| compound | symmetry | functional | shear modulus [GPa] | Young's modulus [GPa] |
|---|---|---|---|---|
| PbSn<sub>3</sub>O<sub>8</sub> | P2/m, No. 10 | r²SCAN+rVV10 | 83 | 219 |
| Y2CTe | Fd-3m | r²SCAN | 60 | 148 |
| Cu<sub>26</sub>OTe<sub>20</sub> | Pm, No. 6 | r²SCAN | 19 | 51 |
| CdZnGe2AsP3 | P1 | r²SCAN | 43 | 109 |
| Na<sub>6</sub>GaH<sub>8</sub> | Fm-3m, No. 225 | GGA-PBEsol | 14 | 35 |
| Ca<sub>4</sub>SnTe<sub>5</sub> | R-3m, No. 166 | r²SCAN+rVV10 | 27 | 67 |
| V<sub>5</sub>MoSi<sub>2</sub> | P-4m2, No. 115 | r²SCAN | 101 | 262 |
| Cu3O2 | Cmmm | r²SCAN+U | 12 | 34 |
| WO2 | P63/mmc | r²SCAN+rVV10 | 69 | 173 |
| Cu<sub>3</sub>Ga<sub>3</sub>Al | P-3m1, No. 164 | r²SCAN | 39 | 104 |
| CrAuAg2S4 | No. 55 | r²SCAN | 23 | 60 |
| BaSr3In6Ga2Ge15 | R3 | r²SCAN | 26 | 66 |
| Hg<sub>2</sub>GaTe<sub>3</sub>I | P2<sub>1</sub>, No. 4 | r²SCAN+rVV10 | 12 | 32 |
| Cd<sub>2</sub>Se<sub>3</sub>S | P2<sub>1</sub>, No. 4 | r²SCAN | 22 | 59 |
| K<sub>2</sub>MgSb | Cmcm, No. 63 | r²SCAN | 9 | 22 |
| BaCaSi | F-43m, No. 216 | r²SCAN+rVV10 | 13 | 35 |